Simulation summary

crystal  case  method  remark  result
cleavage of the Nb–O bond by aqueous HF2⁻ in the NbO(OH)2-ONbO(OH)2 cluster model of Nb2O5  1 M etchant, 3 more waters treated explicitly, bond from the metal to the incoming group forms first  ωB97M-V/C-PCM//B3LYP-D4  this method missed its lab check; includes the metal's uptake of water; the metal may hold too few waters; forms with a further bridge, which can be much lower, were left out  Gibbs energy of the reactant complex relative to the separated reactants (25 °C) -48.5 kJ/mol; Gibbs energy of the second transition state relative to the separated reactants (Nb-F forms, 25 °C) -80.4 kJ/mol; Gibbs energy of the second intermediate relative to the separated reactants (with the bond whole and a new group other than water on the metal, 25 °C) -149.1 kJ/mol; Gibbs energy of the product complex relative to the separated reactants (25 °C) -126.5 kJ/mol
the aqueous cleavage of the Hf-O bond of Hf(OH)F2-OHf(OH)3 (a cluster model of HfO2) by acid hydrolysis with H3O⁺  3 further explicit waters, etchant at 1 mol/L, hydrolysis  ωB97M-V/C-PCM//B3LYP-D4  this method missed its lab check; includes the metal's uptake of water; the metal may hold too few waters; forms with a further bridge, which can be much lower, were left out  Gibbs energy of the reactant complex relative to the separated reactants (25 °C) -192.5 kJ/mol; Gibbs energy of the transition state relative to the separated reactants (Hf-O breaks, 25 °C) -118.8 kJ/mol; Gibbs energy of the product complex relative to the separated reactants (25 °C) -145.3 kJ/mol
aqueous oxidation of the Si-Si bond of Si(OH)3-SiH2BH3⁻ (a cluster model of boron-doped silicon) by peracetic acid  1 M etchant, +3 explicit H2O, multi-step oxidation  ωB97M-V/C-PCM//B3LYP-D4  this method missed its lab check  Gibbs energy of the reactant complex relative to the separated reactants (25 °C) 13.3 kJ/mol; Gibbs energy of the first transition state relative to the separated reactants (Si-O forms, 25 °C) 101.5 kJ/mol; Gibbs energy of the first intermediate relative to the separated reactants (adduct, 25 °C) 93.9 kJ/mol; Gibbs energy of the second intermediate relative to the separated reactants (adduct, 25 °C) 55.9 kJ/mol; Gibbs energy of the third transition state relative to the separated reactants (Si-O forms, Si-Si breaks, O-O breaks and 2 H transfers, 25 °C) 80.8 kJ/mol; Gibbs energy of the product complex relative to the separated reactants (25 °C) -541.4 kJ/mol
wet-chemical oxidation of the Si-C bond of the low-k organosilicate model cluster Si(OSiH3)(OH)2-CH3 by H2O2 with F⁻ in water  3 additional explicit water molecules, 1 M preassociated etchant, stepwise oxidation  LC-ωPBE-D3(BJ)/SMD//B3LYP-D4  this method missed its lab check  Gibbs energy of the reactant complex relative to the separated reactants (25 °C) 8.6 kJ/mol; Gibbs energy of the first transition state relative to the separated reactants (Si-O forms and H transfer, 25 °C) 78.2 kJ/mol; Gibbs energy of the intermediate relative to the separated reactants (adduct, 25 °C) 69.2 kJ/mol; Gibbs energy of the second transition state relative to the separated reactants (C-O forms, Si-C breaks, O-O breaks and 2 H transfers, 25 °C) 177.5 kJ/mol; Gibbs energy of the product complex relative to the separated reactants (25 °C) -329.1 kJ/mol
the aqueous cleavage of the Si-N bond of SiF3-NHCH3 (a cluster model of SiCN) by OH⁻  3 further explicit waters, etchant at 1 mol/L, associative path  LC-ωPBE-D3(BJ)/SMD//B3LYP-D4  this method missed its lab check  Gibbs energy of the reactant complex relative to the separated reactants (25 °C) 41.1 kJ/mol; Gibbs energy of the first transition state relative to the separated reactants (Si-O forms, 25 °C) 45.7 kJ/mol; Gibbs energy of the first intermediate relative to the separated reactants (adduct, 25 °C) 16.0 kJ/mol; Gibbs energy of the second intermediate relative to the separated reactants (adduct, 25 °C) -63.1 kJ/mol; Gibbs energy of the third transition state relative to the separated reactants (3 H transfers, 25 °C) -28.8 kJ/mol; Gibbs energy of the third intermediate relative to the separated reactants (adduct, 25 °C) -73.5 kJ/mol
the aqueous cleavage of the Si-O bond of Si(OH)-O at a corner of the cube Si8O12, whose other corners bear H (a cluster model of SiO2) by acid hydrolysis with H3O⁺  3 further explicit waters, etchant at 1 mol/L, associative path  r2SCAN-D4/SMD//B3LYP-D4  this method missed its lab check; probably too high, as the hydronium must stay beside the bond  Gibbs energy of the reactant complex relative to the separated reactants (25 °C) 32.7 kJ/mol; Gibbs energy of the first transition state relative to the separated reactants (Si-O forms and H transfer, 25 °C) 77.0 kJ/mol; Gibbs energy of the first intermediate relative to the separated reactants (adduct, 25 °C) 77.8 kJ/mol; Gibbs energy of the second intermediate relative to the separated reactants (adduct, 25 °C) 96.9 kJ/mol; Gibbs energy of the third transition state relative to the separated reactants (Si-O breaks, 25 °C) 99.1 kJ/mol; Gibbs energy of the product complex relative to the separated reactants (25 °C) 43.8 kJ/mol
the aqueous cleavage of the Zn-O bond of Zn(OH)(H2O)2-OGa(OH)2(H2O) (a cluster model of an oxide of In, Ga, Zn or Sn, such as IGZO or ITO) by HF  3 further explicit waters, etchant at 1 mol/L, a path on which the metal first binds the new group  r2SCAN-D4/SMD//B3LYP-D4  this method missed its lab check; includes the metal's uptake of water; the metal may hold too few waters; forms with a further bridge, which can be much lower, were left out  Gibbs energy of the reactant complex relative to the separated reactants (25 °C) -46.4 kJ/mol; Gibbs energy of the first transition state relative to the separated reactants (Zn-F forms, 25 °C) -24.8 kJ/mol; Gibbs energy of the intermediate relative to the separated reactants (with the bond whole and a new group other than water on the metal, 25 °C) -42.0 kJ/mol; Gibbs energy of the second transition state relative to the separated reactants (Zn-O breaks, 25 °C) -14.8 kJ/mol
Si-O bond cleavage in Si(OH)2-O of ring Si(OH)2O(SiH2O)3 by H2F3⁻ in water (SiO2 cluster model)  plus 3 explicit H2O, etchant conc. 1 M, proceeding associatively  r2SCAN-D4/SMD//B3LYP-D4  this method missed its lab check  Gibbs energy of the reactant complex relative to the separated reactants (25 °C) 3.2 kJ/mol; Gibbs energy of the first transition state relative to the separated reactants (Si-F forms and H transfer, 25 °C) 31.1 kJ/mol; Gibbs energy of the intermediate relative to the separated reactants (adduct, 25 °C) 26.7 kJ/mol; Gibbs energy of the second transition state relative to the separated reactants (Si-O breaks and H transfer, 25 °C) 27.2 kJ/mol; Gibbs energy of the product complex relative to the separated reactants (25 °C) -6.0 kJ/mol